According to GAM, Ga4SiGeSe2 (space group I-4) has an effective mass of electrons of 0.07 mₑ. At the r²SCAN-L level, In₂SbGaAlAs₅ (space group Cm, #8) shows a reciprocal of the direction-averaged inverse hole effective mass of 0.532 mₑ.